Calculated properties

- Na4Zr5O12 in P-3m1: r²SCAN E_above_hull 91 meV/atom, cohesive energy (E_coh) 6.30 eV atom⁻¹, mass per unit volume 4.10 g/cm3
- Sr3Si2B6O16 in #2: r²SCAN Si 3p orbital occupancy per atom 0.9, Si 3p-band center vs. VBM (occupied states) -4.93 eV, B 2p orbital occupancy per atom 1.1, B 2p-band center vs. VBM (occupied states) -5.25 eV, O 2p orbital occupancy per atom 5.0, O 2p-band center vs. VBM (occupied states) -2.93 eV
- Mg4PtZn3 in #123: r²SCAN C_abs/V of a small sphere in water (400–700 nm) 9.7 μm²/μm³, C_abs/V of a small sphere in water (700–1350 nm) 1.5 μm²/μm³
- Sn2VF6 in #15: r2SCAN+U (remark: elastically unstable) second-order elastic constant C46 -13.0 GPa
- Ba4CuZn in P4/mmm: r2SCAN+rVV10 imaginary dielectric function ε_2 (interband only) at 0.5 eV 27, imaginary dielectric function ε_2 (interband only) at 0.75 eV 27, imaginary dielectric function ε_2 (interband only) at 1 eV 27, imaginary dielectric function ε_2 (interband only) at 1.25 eV 24, imaginary dielectric function ε_2 (interband only) at 1.5 eV 16, imaginary dielectric function ε_2 (interband only) at 2 eV 8.4
- Sc2Fe2Al in Immm: r²SCAN E_form -0.16 eV atom⁻¹
- CsNaTiS3 in #15: r2SCAN+rVV10 shifted to the HSE06 gap refractive index n_a at 589 nm 2.37, n (E ∥ b, λ = 589 nm) 2.44, index of refraction at 589 nm for light polarized perpendicular to the ab-plane 2.79
- Na2LiNpS4 in #10: r²SCAN E_form -1.52 eV atom⁻¹
- Cs2PbF4 in #139: r2SCAN+SOC SOC-induced valence-band spin splitting 0.00 meV, linear spin-splitting coefficient for holes 0.00 eV Å, energy separation of the spin-split conduction bands 0.00 meV, coefficient α of the linear-in-k spin splitting in the conduction band 0.00 eV Å
- YbYSe3 in #63: r2SCAN+rVV10 magnetic moment 0.00 μB per atom
- BaRuSnP in #129: r2SCAN+rVV10 minimum ruthenium–phosphorus bond distance d_min 2.34 Å, Sn–Sn nearest-neighbor distance 2.91 Å, minimum barium–phosphorus bond distance d_min 3.38 Å
- Sr4Mn3O10 in #64: r2SCAN+U second-order elastic constant C11 221 GPa, second-order elastic constant C12 74.1 GPa, second-order elastic constant C13 63.7 GPa, second-order elastic constant C22 235 GPa, second-order elastic constant C23 81.3 GPa, second-order elastic constant C33 167 GPa
- Cr2RhC in #160: r²SCAN imaginary dielectric function ε_2 (interband only) at 3 eV 16, imaginary dielectric function ε_2 (interband only) at 5 eV 9.0
- TlTi2Te4 in C2/m: HSE largest sphere-integrated Ti moment magnitude 0.59 μ_B
- Ac5Np2O12 in #1: r2SCAN+U E_above_hull 72 meV/atom, mass per unit volume 8.57 g/cm3
- AgAs3O8 in #12: r²SCAN incompressibility 47 GPa
- Sr3Co2O4Cl2 in #139: r2SCAN+U mean Bader basin volume V_Bader of Sr 16.4 Å³, mean Bader basin volume V_Bader of Co 11.2 Å³, mean Bader basin volume V_Bader of O 13.1 Å³, mean Bader basin volume V_Bader of Cl 28.0 Å³
- BaRuInP in #129: HSE computed band-gap energy (incl. SOC) 0.00 eV
- Pu2Cl8F in #2: r2SCAN+rVV10 shifted to the HSE06 gap refractive index n at 29° from [010] (λ = 589 nm) 2.15, n at 589 nm along the indicatrix axis 44° from the crystallographic c axis 2.46, n at 589 nm along the indicatrix axis 47° from the crystallographic c axis 2.97
- CaMn(PO4)2 in #12: r2SCAN+U second-order elastic constant C44 79.2 GPa, second-order elastic constant C55 55.8 GPa, second-order elastic constant C66 65.0 GPa, second-order elastic constant C15 -25.7 GPa, second-order elastic constant C25 -25.0 GPa, second-order elastic constant C35 -14.2 GPa
- YMgPt4Si2 in Amm2: r²SCAN Y 4d orbital occupancy per atom 2.3, barycentre of the filled part of the Y 4d band referenced to the Fermi energy -3.15 eV, Pt 5d orbital occupancy per atom 9.0, barycentre of the filled part of the Pt 5d band referenced to the Fermi energy -3.81 eV, Si 3p orbital occupancy per atom 2.9, barycentre of the filled part of the Si 3p band referenced to the Fermi energy -4.71 eV
- NiTeO4 in #14: r2SCAN+U shifted to the HSE06 gap long-wavelength index of refraction 2.07, ε_∞ 4.28, refractive index n (λ = 589 nm) 2.14, optical birefringence (λ → ∞) 0.114, birefringence at 589 nm 0.109, photon energy hν at the 1 per micron onset of direct absorption 3.27 eV
- CsMgMnCl6 in #5: r2SCAN+U+rVV10 opposite-spin valence band edge below the VBM 0.65 eV, energy of the other spin channel's band edge above the conduction band minimum 2.61 eV
- NbReSi in Ima2: r²SCAN minimum rhenium–silicon bond distance d_min 2.42 Å, minimum niobium–silicon bond distance d_min 2.62 Å